Calculated properties

We ran r2SCAN on W3Al2Si4 (C2) and found that its shear modulus is 155 GPa, its Young's modulus is 376 GPa, its Poisson ratio is 0.21, its density is 9.54 g/cm³, its hydrostatic bulk modulus is 214 GPa and its universal anisotropy index is 0.07.